compound, space group, case, method, remark, result
Hf1 O6 Sr2 Zr1, P4/mcc, -, DFT-PBEsol, doubtful, hole mass (harmonic mean over directions) 2.574 m_e
Cu1 Ge1 O4 Zn2, R3m, -, DFT-r2SCAN, -, volume 12.1 Å³ per atom
P2 Se1 Te2, -, 2D slab, DFT-PBEsol, -, ionization potential 4.49 eV
Ir1 Pt1, R3̄m, -, DFT-PBEsol, -, formation energy 0.09 eV per atom